Calculated properties

When the In0.125Al0.6875Ga0.1875N–GaN heterointerface on GaN(0001) is calculated with HSE06 + spin-orbit coupling, the conduction band offset (GaN relative to In0.125Al0.6875Ga0.1875N) is -0.347 eV and the theoretical energy gap of GaN is 3.22 eV.

When the InGaAs (In content 81.25%)–InGaP (In content 62.5%) heterointerface on InP(001) is calculated with HSE06 + spin-orbit coupling, the conduction band offset (In0.625Ga0.375P relative to In0.8125Ga0.1875As) is 0.534 eV, the valence band offset (In0.8125Ga0.1875As relative to In0.625Ga0.375P) is 0.379 eV, the theoretical energy gap of In0.8125Ga0.1875As is 0.421 eV and the theoretical energy gap of In0.625Ga0.375P is 1.33 eV.

We ran r2SCAN on Na3CuTa4O12 (sodium copper tantalum oxide) [No. 146] and found that its minimum matching area on Si(001) within 2% lattice mismatch is 59 Å² and its misfit strain for the best simple lattice match to Si(001) is 1.5 %.

When NaCuTa2O6 [P42/nmc] is calculated with r2SCAN, the G is 100 GPa and the elastic modulus is 255 GPa.

We ran r2SCAN+rVV10 on P-6m2 GaSe(0001) on P63/mmc TlInS2(0001) and found that its interfacial work of separation is 0.198 J/m², its minimum interfacial distance is 3.74 Å and its potential step due to the interface dipole is 0.0924 eV.

When an In(101)/Ag2SO4(001) stack is calculated with r2SCAN+rVV10, the minimum interfacial distance is 2.45 Å and the potential step due to the interface dipole is -1.01 eV.

When the AlAs(110)/In interface is calculated with r2SCAN with HSE06 band edges (remark: this method failed a lab check: a barrier's change between two contacts on one III–V crystal; this method failed a lab check: a barrier's change between two nitrides or other such compounds on Si or Ge), the electron barrier height is 1.15 eV and the hole barrier height is 0.848 eV.

We ran r2SCAN+rVV10 with HSE06 band edges on Fm-3m BaF2(110) on I-42d CuGaS2(110) and found that its valence band offset (BaF2 relative to CuGaS2) is -4.03 eV and its conduction band offset (BaF2 relative to CuGaS2) is 2.62 eV.

When Cmcm ZrSi2(010) on P63mc AlN(10-10), fit 2 is calculated with r2SCAN+rVV10, the minimum interfacial distance is 2.17 Å and the potential step due to the interface dipole is 0.245 eV.

We ran r2SCAN+rVV10 on a SrWO4(001)/Y2MoO6(100) stack and found that its interfacial work of separation is 1.08 J/m², its minimum interfacial distance is 2.27 Å and its potential step due to the interface dipole is 0.374 eV.

We ran r2SCAN on Zr2Al4C5 (zirconium aluminum carbide) [No. 166] and found that its ΔE_f is -0.5 eV atom⁻¹.

When a BaO(100)/BaO2(001) stack is calculated with r2SCAN+rVV10, the interfacial work of separation is 0.879 J/m², the minimum interfacial distance is 2.55 Å and the potential step due to the interface dipole is -0.873 eV.

We ran r2SCAN+rVV10 on a NaCl(100)/CaS(100) stack and found that its interfacial work of separation is 0.813 J/m², its minimum interfacial distance is 2.78 Å and its potential step due to the interface dipole is -0.589 eV.

When P42/mnm MgF2(101) on P-31m PbSb2O6(10-11), fit 2 is calculated with r2SCAN+rVV10 with HSE06 band edges, the valence band offset (MgF2 relative to PbSb2O6) is -3.11 eV and the conduction band offset (MgF2 relative to PbSb2O6) is 3.31 eV.

When a V2AlC(0001)/monoclinic HfZrO4(102) [ferroelectric hafnia (210)] stack is calculated with r2SCAN+rVV10, the minimum interfacial distance is 2.06 Å and the potential step due to the interface dipole is 1.72 eV.

We ran r2SCAN+rVV10 with HSE06 band edges on P63/mmc Mg(10-10) on Fm-3m NaI(100) (remark: this method failed a lab check: a barrier's change between two metals on one substrate) and found that its electron barrier height is 1.40 eV and its hole barrier height is 3.07 eV.

We ran r2SCAN+rVV10 on Pm-3m VRh3(110) on Pmc21 AlGaN2(100) [wurtzite (11-20)], fit 3 and found that its minimum interfacial distance is 1.80 Å and its potential step due to the interface dipole is -0.282 eV.

When P-31c Ti6O(10-10) on P2/c ScNbO4(010) is calculated with r2SCAN+rVV10 with HSE06 band edges (remark: this method failed a lab check: a barrier's change between two metals on one substrate), the electron barrier height is 1.18 eV and the hole barrier height is 3.96 eV.

We ran r2SCAN+rVV10 on a BiTeBr/GaS heterobilayer and found that its binding energy between the layers is 10.8 meV/Å², its interfacial distance is 3.44 Å and its interface dipole barrier is 0.00592 eV.

We ran HSE06 on spinel Sn2GeN4 and found that its N_v*K* (electrons, HSE06) is 1, its HSE06 conduction-band effective mass in the light-mass direction is 0.16 mₑ, its m_e* (HSE06, heaviest direction) is 0.16 mₑ, its smallest HSE06 direct gap between the first and second conduction bands near the band edge is 0.46 eV, its assured electron complexity factor (HSE06) is 1 and its assured HSE06 electron DOS effective mass is 0.16 mₑ.

When the In0.3125Al0.4375Ga0.25N–AlN heterointerface on Al0.1875Ga0.8125N(0001) is calculated with HSE06 + spin-orbit coupling, the conduction band offset (AlN relative to In0.3125Al0.4375Ga0.25N) is 1.76 eV, the theoretical energy gap of In0.3125Al0.4375Ga0.25N is 2.74 eV and the theoretical energy gap of AlN is 5.18 eV.

When cubic CdSe(110) on a Si2CN4(100) substrate is calculated with r2SCAN+rVV10 with HSE06 band edges, the valence band offset (CdSe relative to Si2CN4) is 1.76 eV and the conduction band offset (CdSe relative to Si2CN4) is -2.62 eV.

We ran r2SCAN on Ta on In2AsP(110) and found that its interfacial energy σ is -0.208 J/m².

When CaO(100) on a Si3Ge(110) [diamond structure (100)] substrate is calculated with r2SCAN+rVV10 with HSE06 band edges, the valence band offset (CaO relative to Si3Ge) is -3.66 eV and the conduction band offset (CaO relative to Si3Ge) is 0.825 eV.